Computed values

r2SCAN meta-GGA predicts that Cr dissolved in TiB2 (space group P6/mmm, No. 191) (element-rich limits at μ_i = μ_i(pure element) or where a vacancy formation energy reaches zero, other compounds neglected) (remark: this method missed its lab check; may not be converged with the cell's size; this route is in doubt) has an equilibrium activation energy of diffusion by Ti vacancies, from its most stable site (Ti-rich) of 10.62 eV and an equilibrium activation energy of diffusion by Ti vacancies, from its most stable site (B-rich) of 7.26 eV. r2SCAN meta-GGA gives a regular Hf-O bond near the interface of HfO2 on Ge(001) (1.8 Å into the amorphous HfO2 from interface 1, the upper (001) face of Ge against HfO2, total charge 0, reaction: among the atoms of Hf-O + HF, a step that breaks O-Hf, O-Hf, O-Hf, O-Hf, Hf-O and O-H and forms O-Hf and O-H) (remark: one path at one site in one model; a more direct path may be much lower; not checked against measurements) a forward barrier of 1.85 eV and a reverse barrier of 2.41 eV. PBEsol ΔSCF on r2SCAN+rVV10 geometries predicts that a surface O atom (bonded to 2 Ti, and to Zr of the adsorbate; 1.2 Å below the adsorbate-free surface's top heavy atom; one of 2 alike) beside intact adsorbed ZrCl4 on hydroxylated anatase TiO2(001) slab with 4.7 terminally bound OH per nm² of surface (coverage 0.78 × 10¹⁴ cm⁻²) (remark: its lab check passed, but had no case like this; the real surface's full reconstruction is left out) has a core-level O 1s binding energy (from the vacuum level of the adsorbate-free surface, calibrated to one measured line) of 535.52 eV and a core-level O 1s binding-energy shift (relative to the substrate's own line) of -0.16 eV. RPBE//rev-vdW-DF2 predicts that the splitting of surface-bound HI into adsorbed hydrogen and iodine atoms on Co/Si-terminated CoSi2(110) has an activation barrier from the adsorbed reactant of 0.14 eV and an energy of the transition state relative to the gas-phase reactant of 0.06 eV. r2SCAN+rVV10 on r2SCAN geometries gives Rh interstitial in a-La2Si2O7 (net charge +2, Fermi energy at midgap, cell average over ground-state sites) (remark: not checked against measurements; a learned potential made the glass; the glass settled further in some cells) a solution energy (against bulk Rh) of 2.41 eV and a solution energy (against a free Rh atom) of -3.38 eV. r2SCAN+rVV10 predicts that a surface O atom (bonded to 3 Mo, and to Mo of the adsorbate; 0.1 Å above the adsorbate-free surface's top heavy atom) beside the adsorbed product of the step MoO2Cl2 → MoO2Cl* + Cl* on (110) surface of molybdenum with a 2×1 superstructure of oxygen in threefold hollows at half-monolayer coverage (coverage 0.89 × 10¹⁴ cm⁻²) (remark: the product may have lower forms) has a shortest bond length O-Mo of 2.05 Å, a longest bond length O-Mo of 2.18 Å and a bond length O-Mo (to the adsorbate) of 2.05 Å. binary-encounter-Bethe (BEB) theory on G0W0 levels//ωB97X-D3(BJ) predicts that gaseous La(SiH3)3 (name: tris(silyl)lanthanum) (remark: not checked against measurements) has a peak total electron-impact ionization cross section of 22.3 Å² and an electron energy at the peak of the ionization cross section of 54 eV. r2SCAN meta-GGA gives O on As's site next to a vacancy of Al in zinc-blende AlAs (space group F-43m) (in its lowest form at each charge) (remark: not checked against measurements) a lowest principal value of the elastic dipole (positive if it expands the crystal) (charge -2, Fermi level at the valence band top) of -18.6 eV, a middle principal value of the elastic dipole (positive if it expands the crystal) (charge -2, Fermi level at the valence band top) of -18.6 eV and a highest principal value of the elastic dipole (positive if it expands the crystal) (charge -2, Fermi level at the valence band top) of -9.9 eV. HSE06 hybrid DFT gives Ga on Zr's site next to a vacancy of O in monoclinic ZrO2 (space group P21/c) (charge +2, spin 1/2, on the O site with 3 Zr at a mean 2.09 Å, about C1 symmetry, nucleus: Zr with 6 O at 2.02 to 2.20 Å, 2.18 Å from the atom with the most spin) (remark: the isotropic part is numerically unsure by about 3 MHz; the isotropic part lacks core polarization) a principal ⁹¹Zr hyperfine value (smallest in size) of 12.6 MHz, a principal ⁹¹Zr hyperfine value (middle in size) of 13.5 MHz and a principal ⁹¹Zr hyperfine value (largest in size) of 14.8 MHz. optB88-vdW//rev-vdW-DF2 predicts that Ta(CH3O)2(NH2)* → Ta(CH3O)(NH2)* + CH3O* on the N-terminated ε-TaN(10-11) surface (remark: the same calculation in rev-vdW-DF2 missed its lab check) has an activation barrier from the adsorbed reactant of 0.52 eV. RPBE//r2SCAN+rVV10 predicts that the removal of one surface atom as InCl3(g) on initially bare In0.5Ga0.5As(110), after adsorbing 5.5 Cl per nm² (1.46 nm² cell) (remark: not checked against measurements; a rebuilt layer, which a real surface needn't reach; an upper bound; the alloy is an ordered stand-in) has a removal energy (at the easiest site found, with any ligands taken from the surface) of 1.63 eV. DFT-LDA predicts that Ba4Hf3O10 in the Ruddlesden-Popper structure (single-domain (001) film, 0% epitaxial strain, I4/mmm phase, parent Ruddlesden-Popper axes a ≤ b, T = 0 K, fixed strain) (remark: not checked against measurements; its symmetry isn't settled) has a mean static permittivity of 35.9, a static permittivity normal to the film of 25.6, a static permittivity along a of 41.0, a static permittivity along b of 41.0 and a static permittivity along c of 25.6. LC-ωPBE-D3(BJ)/SMD//B3LYP-D4 gives the aqueous cleavage of the Hf-O bond of Hf(OH)3-OHf(OH)3 (a cluster model of HfO2) by H3PO4 (4 further explicit waters, etchant at 1 mol/L, a path on which the metal first binds the new group) (remark: this method missed its lab check; in ωB97M-V/SMD it lies below a neighboring minimum, so is no barrier from that side; includes the metal's uptake of water; the metal may hold too few waters; forms with a further bridge, which can be much lower, were left out) a Gibbs energy of the second transition state relative to the separated reactants (H transfer, 25 °C) of -135.0 kJ/mol. r2SCAN meta-GGA predicts that the Ir_{Ga} defect in GaP (spin state with total moment 0 μB for defect charge 0 and 1 μB for defect charge -1, metastable form of the defect at charge -1) (remark: the spin is unsure; such values missed their lab check) has a relaxation energy (charge 0, from the geometry of charge -1) of 0.17 eV, a Huang Rhys factor (charge 0, from the geometry of charge -1) of 10, an effective phonon energy (charge 0, along the 0/-1 configuration coordinate) of 14 meV, a relaxation energy (charge -1, from the geometry of charge 0) of 0.14 eV, a Huang Rhys factor (charge -1, from the geometry of charge 0) of 9.2 and an effective phonon energy (charge -1, along the 0/-1 configuration coordinate) of 13 meV. r2SCAN-D4/SMD//B3LYP-D4 predicts that edge Si-H bond cleavage of SiH-H by HF2⁻ in water, on a ten-atom Si cage terminated with H like a (100) face (silicon cluster model) (explicit solvation by 3 further H2O, 1 mol dm⁻³ etchant, by an associative mechanism) (remark: this method missed its lab check) has a Gibbs energy of the first transition state relative to the separated reactants (Si-F forms and 2 H transfers, 25 °C) of 63.7 kJ/mol. r2SCAN meta-GGA predicts that an O atom (bonded to 1 In, 1 Ga and 1 Zn; 2.65 Å from the defect) at two interstitial H from a split H2 (charge 0; as one H on metal and a hydroxyl; the metals nearest to either H are Zn at 1.6 Å, Ga at 2.4 Å, Zn at 2.5 Å, Ga at 2.6 Å and Zn at 2.7 Å) in InGaZnO4 (amorphous, low density, 5.53 g/cm³) (remark: not checked against measurements; a learned potential made the glass; with the core hole its sign may differ) has an initial-state O 1s binding-energy shift (relative to its element's mean in the defect-free film) of -0.23 eV and an initial-state O 1s binding-energy shift (relative to the same atom without the defect) of 0.02 eV. DD-RSH-CAM predicts that the Gd_{B} defect in Al7BN8 (space group Cm, No. 8) (atomically ordered alloy) (remark: this charge state isn't settled) has a distance from the Gd atom to its nearest neighbour, N (charge +1) of 2.21 Å, a displacement of the Gd atom from the lattice site (charge +1) of 0.13 Å, a distance from the Gd atom to its nearest neighbour, N (charge 0) of 2.23 Å, a displacement of the Gd atom from the lattice site (charge 0) of 0.16 Å, a distance from the Gd atom to its nearest neighbour, N (charge -2) of 2.21 Å and a displacement of the Gd atom from the lattice site (charge -2) of 0.14 Å. HSE06 on r2SCAN geometries gives an O atom (bonded to 2 In and 1 Ga; 2.91 Å from the defect) at an O vacancy (charge +2; the missing O was bonded to 3 In; nearest metals In at 2.3 Å, In at 2.6 Å, Ga at 2.9 Å, In at 3.3 Å and Ga at 3.4 Å) in amorphous In-Ga oxide (In:Ga = 2:1) (remark: such values missed their lab check; a learned potential made the glass; the sign means little, as η is near 1) a quadrupole coupling C_Q of ¹⁷O of -5.10 MHz. PBE0-D3(BJ)/SMD//B3LYP-D4 gives the aqueous cleavage of the Sc-N bond of Sc(OH)F(H2O)-NHSc(OH)2(H2O) (a cluster model of ScN) by H2O2 (keeping its O-O bond) (3 further explicit waters, etchant at 1 mol/L, an alternative to the lowest path found, a path on which the metal first binds the new group) (remark: this method missed its lab check; the metal has fewer neighbors than in many solids, so may react far more easily than its film; the metal may hold too few waters; ωB97M-V's barriers on metals are below measured ones; forms with a further bridge, which can be much lower, were left out) a Gibbs energy barrier at 25 °C (largest rise from the reactants or any minimum reached first) of 43.8 kJ/mol. HSE06 hybrid DFT predicts that F_{O}-H_{i} in ordered Hf0.5Zr0.5O2 (space group Pc, No. 7) (O site, CN = 1 Hf + 2 Zr, ⟨d⟩ = 2.11 Å, M = 1 μB (q = -1) and 0 μB (q = -2)) (remark: one charge is never the lowest (negative U); one vibration describes it poorly; the host also self-traps holes; from an extrapolated curve; such barriers missed their lab check, and real ones can be far lower) has a Marcus capture barrier (hole capture at charge -2) of 1.53 eV. r2SCAN+rVV10 gives SiH2(NEt2)2 adsorbed on bare TiN(111), ending in Ti (coverage 0.68 per nm², reacted: split into SiC8H20N2 (on Ti) and 2 × H (on Ti), 2 Si-H and 1 C-H bonds opened and 1 Si-H bond formed) (remark: this method missed its lab check; the slab's magnetism is unchecked; the slab's magnetism is probably much exaggerated; other products may be lower) a reactive adsorption energy from the gas (negative if exothermic) of -6.32 eV. r2SCAN meta-GGA gives an O atom (bonded to 3 In and 1 Zn; 3.80 Å from the defect) at an O vacancy (charge 0; the missing O was bonded to 1 In and 3 Zn; nearest metals Zn at 1.9 Å, In at 2.2 Å, Zn at 2.3 Å, Zn at 2.3 Å and In at 3.3 Å) in amorphous In-Zn oxide (In:Zn = 2:1) (remark: such values missed their lab check; a learned potential made the glass; includes a lasting rearrangement of the glass) a quadrupole coupling C_Q of ¹⁷O of -2.12 MHz and a field-gradient asymmetry η of 0.73. HSE06 hybrid DFT predicts that C on B's site next to a vacancy of B in BN (space group F-43m) (charge -1, spin 1/2, about Cs symmetry, nucleus: B with 4 N at 1.51 to 1.59 Å, 1.51 Å from the atom with the most spin) (remark: in a test radical the isotropic part was over 25% off the all-electron value) has an isotropic ¹¹B hyperfine coupling a of -19.5 MHz and an axial ¹¹B hyperfine coupling b (A∥ = a + 2b) of 2.79 MHz. RPBE//rev-vdW-DF2 gives Al(CH3)2(ads) on (Al,Sc)-terminated Al3Sc(111) with CH3(ads) already present at 8.6 nm⁻² (supercell area of 1.16 nm²) (remark: the same calculation in rev-vdW-DF2 missed its lab check on clean surfaces) a formation energy (against Al(s), CH4(g) and H2(g)) of 2.51 eV and a change in adsorption energy from the clean surface (positive if weaker) of 1.60 eV. HISS gives V_N + F near the SiO2/GaN(1-100) interface (at a depth of 0.5 Å in the GaN from interface 1) (remark: one site in one model; includes a wider rearrangement of the stack; the carrier is trapped on other atoms nearby; not checked against measurements) a binding energy (positive if bound) relative to a free F atom (charge 0 before and after) of 5.35 eV. HISS gives an O vacancy with 2 H atoms added near the interface between Al2O3 and Al0.25Ga0.75N(0001) (0.8 Å inside the a-Al2O3 layer, measured from interface 1 with the Ga-face (0001) of Al0.25Ga0.75N) (remark: one site in one model; the passivant doesn't stay bonded at the defect; includes a wider rearrangement of the stack; its depth differs with its charge; the same calculation in HSE06 missed its lab check) a transition level above valence band of Al0.25Ga0.75N (+4/+2) of 2.18 eV. LAK on r2SCAN geometries gives a Ga atom (bonded to 4 O; 3.38 Å from the defect) at an O vacancy (charge +2; the missing O was bonded to 1 Ga and 2 Zn; nearest metals Zn at 2.5 Å, Zn at 2.5 Å, Ga at 2.8 Å, Ga at 3.1 Å and Ga at 3.4 Å) in amorphous Ga-Zn oxide (Ga:Zn = 1:1) (remark: such values missed their lab check; a learned potential made the glass; includes a lasting rearrangement of the glass) a quadrupole coupling C_Q of ⁷¹Ga of 12.7 MHz. PBEsol ΔSCF on r2SCAN+rVV10 geometries gives an F atom (bonded to Mo; F-Mo 1.83 Å; one of 2 alike) of intact adsorbed MoF6 on clean wurtzite ZnO(10-10) (coverage 0.75 × 10¹⁴ cm⁻²) (remark: not checked against measurements; at best metastable, as a reacted form is lower; a bond of the surface opens; less sure, as electrons probably drifted into a level that the hole pulls down) a core-level F 1s binding-energy shift (relative to F bonded to Mo in gaseous MoF6) of -3.03 eV. r2SCAN ΔSCF on r2SCAN+rVV10 geometries predicts that an O atom (in C2H4O2; bonded to H and C) of reacted acetic acid (inserted into a surface Si-Si bond) on bare silicon (111) in the adatom and rest-atom (2×2) reconstruction (coverage 0.65 × 10¹⁴ cm⁻²) (remark: the real surface's full reconstruction is left out; other products may be lower) has a core-level O 1s binding energy (from the vacuum level of the adsorbate-free surface, calibrated to one measured line) of 536.65 eV. RPBE//rev-vdW-DF2 predicts that the reaction C2H5* → CH3CH* + H* on Al-terminated D023-ZrAl3(110) has an activation barrier from the adsorbed reactant of 1.38 eV. RPBE-D3//r2SCAN+rVV10 gives aniline adsorbed on bare β-Si3N4(10-10) (coverage 0.76 per nm², intact) (remark: not checked against measurements; at best metastable, as a reacted form is lower in r2SCAN+rVV10; a bond of the surface opens) an adsorption energy (negative if bound) of -2.28 eV. r2SCAN-D4//rev-vdW-DF2 gives the sublimation Mg2(C9H20NSi)4(s) → Mg2(C9H20NSi)4(g) (C9H20NSi has SMILES C[Si](C)(C)[N-]C1CCCCC1) (1 formula unit per primitive cell of the P-1 molecular crystal) (remark: the same calculation in rev-vdW-DF2 missed its lab check on differences between like compounds) a static sublimation energy (no vibrations) of 178.7 kJ/mol, a sublimation enthalpy at 298 K of 178.1 kJ/mol and a D4 dispersion part of the static sublimation energy of 135.7 kJ/mol.